alpha-strontium metatantalate; optB88-vdW; ΔEf -3.3 eV atom⁻¹